crystal  symmetry  functional  bulk elastic modulus [GPa]
YbPdGa2  #63  DFT-r2SCAN  90